Calculations on a He interstitial defect (He_i) in rock-salt VC (Fm-3m) with r2SCAN yield an E_b of one added He atom of -6.46 eV, a relaxation volume of one He interstitial of 9.1 Å^3 and a net cell magnetic moment change ΔM for one added He atom of 0.00 Bohr magnetons.

With r2SCAN, we obtain for a He interstitial defect (He_i) in Zr2SnC MAX phase (P63/mmc) an E_b of one added He atom of -2.81 eV, a relaxation volume of one He interstitial of 6.0 Å^3 and a net cell magnetic moment change ΔM for one added He atom of 0.00 Bohr magnetons.

Calculations on a He interstitial defect (He_i) in tetragonal Pd9GaSn2 (I4mm) with r2SCAN (remark: with the framework broken) yield an E_b of one added He atom of -3.18 eV.

With r2SCAN, we obtain for interstitial He in Hf3C2N (P-3m1) an E_b of one added He atom of -3.98 eV, a relaxation volume of one He interstitial of 5.6 Å^3 and a net cell magnetic moment change ΔM for one added He atom of 0.00 Bohr magnetons.

Calculations on interstitial He in CoNi2 (Immm) with r2SCAN yield an E_b of one added He atom of -4.73 eV, a relaxation volume of one He interstitial of 8.0 Å^3 and a net cell magnetic moment change ΔM for one added He atom of -0.12 Bohr magnetons.

With r2SCAN, we obtain for interstitial He in Hf3Cu4Si2 (P-62m) an E_b of one added He atom of -3.59 eV, a relaxation volume of one He interstitial of 6.7 Å^3 and a net cell magnetic moment change ΔM for one added He atom of 0.00 Bohr magnetons.

Calculations on a He interstitial defect (He_i) in orthorhombic MoP2 (Cmc21) with r2SCAN (remark: in a cell of 12 atoms) yield an E_b of one added He atom of -3.03 eV and a relaxation volume of one He interstitial of 6.4 Å^3.

Calculations on a He interstitial defect (He_i) in monoclinic Co7Ga3 (C2/m) with r2SCAN yield an E_b of one added He atom of -4.59 eV, a relaxation volume of one He interstitial of 9.1 Å^3 and a net cell magnetic moment change ΔM for one added He atom of 0.22 Bohr magnetons.

Calculations on interstitial He in CaNi5As2 (Immm) with r2SCAN yield an E_b of one added He atom of -2.04 eV, a relaxation volume of one He interstitial of 6.7 Å^3 and a net cell magnetic moment change ΔM for one added He atom of -0.41 Bohr magnetons.

With r2SCAN, we obtain for a He interstitial defect (He_i) in monoclinic Sc3Pt7Si4 (C2/m) (remark: in a cell of 28 atoms) an E_b of one added He atom of -2.05 eV and a relaxation volume of one He interstitial of 6.5 Å^3.

With r2SCAN, we obtain for a He interstitial defect (He_i) in tetragonal AlTa2O6 (P42/mnm) an E_b of one added He atom of -2.00 eV, a relaxation volume of one He interstitial of 2.4 Å^3 and a net cell magnetic moment change ΔM for one added He atom of 0.00 Bohr magnetons.

Calculations on a He interstitial defect (He_i) in monoclinic Lu4Al2O9 with r2SCAN yield an E_b of one added He atom of -0.70 eV, a relaxation volume of one He interstitial of 3.2 Å^3 and a net cell magnetic moment change ΔM for one added He atom of 0.00 Bohr magnetons.

Calculations on a He interstitial defect (He_i) in tetragonal Fe3AlSi2 (P4/mmm) with r2SCAN yield an E_b of one added He atom of -4.94 eV, a relaxation volume of one He interstitial of 6.6 Å^3 and a net cell magnetic moment change ΔM for one added He atom of 0.00 Bohr magnetons.

With r2SCAN, we obtain for interstitial He in BaCu8P4 (I4/m) an E_b of one added He atom of -1.37 eV, a relaxation volume of one He interstitial of 7.7 Å^3 and a net cell magnetic moment change ΔM for one added He atom of 0.00 Bohr magnetons.

Calculations on a He interstitial defect (He_i) in tetragonal TaW7 (P4/mmm) with r2SCAN yield an E_b of one added He atom of -5.73 eV, a relaxation volume of one He interstitial of 6.3 Å^3 and a net cell magnetic moment change ΔM for one added He atom of 0.00 Bohr magnetons.

With r2SCAN, we obtain for a He interstitial defect (He_i) in rhombohedral NbV2C2 (R-3m) an E_b of one added He atom of -3.42 eV, a relaxation volume of one He interstitial of 5.4 Å^3 and a net cell magnetic moment change ΔM for one added He atom of 0.00 Bohr magnetons.

Calculations on a He interstitial defect (He_i) in hexagonal Ni2Si3 (P63/mmc) with r2SCAN yield an E_b of one added He atom of -2.09 eV, a relaxation volume of one He interstitial of 4.0 Å^3 and a net cell magnetic moment change ΔM for one added He atom of 0.00 Bohr magnetons.

With r2SCAN, we obtain for interstitial He in Zr4C3N (R-3m) an E_b of one added He atom of -3.57 eV, a relaxation volume of one He interstitial of 5.6 Å^3 and a net cell magnetic moment change ΔM for one added He atom of 0.00 Bohr magnetons.

With r2SCAN, we obtain for a He interstitial defect (He_i) in orthorhombic MgZr2N3 (Pnma) an E_b of one added He atom of -3.41 eV, a relaxation volume of one He interstitial of 5.4 Å^3 and a net cell magnetic moment change ΔM for one added He atom of 0.00 Bohr magnetons.

With r2SCAN, we obtain for a He interstitial defect (He_i) in cubic Zr6In2N (Fm-3m) (remark: in a cell of 18 atoms) an E_b of one added He atom of -2.53 eV and a relaxation volume of one He interstitial of 7.5 Å^3.

Calculations on interstitial He in Fe3Al2Si3 (P-1) with r2SCAN yield an E_b of one added He atom of -3.26 eV, a relaxation volume of one He interstitial of 6.3 Å^3 and a net cell magnetic moment change ΔM for one added He atom of 0.00 Bohr magnetons.

With r2SCAN, we obtain for a He interstitial defect (He_i) in triclinic Gd3Y5O12 (P1) an E_b of one added He atom of -0.63 eV, a relaxation volume of one He interstitial of 2.0 Å^3 and a net cell magnetic moment change ΔM for one added He atom of 0.00 Bohr magnetons.

With r2SCAN, we obtain for a He interstitial defect (He_i) in hexagonal Co13Pt3 (P-6m2) an E_b of one added He atom of -3.79 eV, a relaxation volume of one He interstitial of 8.2 Å^3 and a net cell magnetic moment change ΔM for one added He atom of 0.24 Bohr magnetons.

Calculations on a He interstitial defect (He_i) in tetragonal NbSiO4 (I41/amd) with r2SCAN yield an E_b of one added He atom of -1.60 eV, a relaxation volume of one He interstitial of 2.6 Å^3 and a net cell magnetic moment change ΔM for one added He atom of 0.00 Bohr magnetons.

Calculations on a He interstitial defect (He_i) in trigonal Y3As2Te (P-3m1) with r²SCAN+rVV10 yield an E_b of one added He atom of -1.65 eV, a relaxation volume of one He interstitial of 8.1 Å^3 and a net cell magnetic moment change ΔM for one added He atom of 0.00 Bohr magnetons.

With revTPSS, we obtain for a He interstitial defect (He_i) in tetragonal BaMg8Al4 (I4/mmm) an E_b of one added He atom of -1.68 eV, a relaxation volume of one He interstitial of 11.3 Å^3 and a net cell magnetic moment change ΔM for one added He atom of 0.00 Bohr magnetons.

With LDA, we obtain for a He interstitial defect (He_i) in hexagonal Hf2InN (P63/mmc) an E_b of one added He atom of -2.77 eV, a relaxation volume of one He interstitial of 4.8 Å^3 and a net cell magnetic moment change ΔM for one added He atom of 0.00 Bohr magnetons.

With r2SCAN, we obtain for a He interstitial defect (He_i) in orthorhombic Hf2TiN (Immm) an E_b of one added He atom of -3.00 eV, a relaxation volume of one He interstitial of 5.0 Å^3 and a net cell magnetic moment change ΔM for one added He atom of 0.00 Bohr magnetons.

Calculations on a He interstitial defect (He_i) in tetragonal CaCu2O4 (I41/a) with r2SCAN yield an E_b of one added He atom of -1.80 eV, a relaxation volume of one He interstitial of 7.2 Å^3 and a net cell magnetic moment change ΔM for one added He atom of 0.00 Bohr magnetons.

Calculations on a He interstitial defect (He_i) in orthorhombic Sc2ZnN (Cmcm) with r2SCAN (remark: in a cell of 16 atoms) yield an E_b of one added He atom of -1.79 eV and a relaxation volume of one He interstitial of 4.8 Å^3.

With r2SCAN, we obtain for interstitial He in ZrFe2Si2 (I4/mmm) an E_b of one added He atom of -3.70 eV, a relaxation volume of one He interstitial of 9.1 Å^3 and a net cell magnetic moment change ΔM for one added He atom of 0.76 Bohr magnetons.

Calculations on a He interstitial defect (He_i) in cubic RhPSe (P213) with r2SCAN (remark: in a cell of 12 atoms) yield an E_b of one added He atom of -2.31 eV and a relaxation volume of one He interstitial of 5.8 Å^3.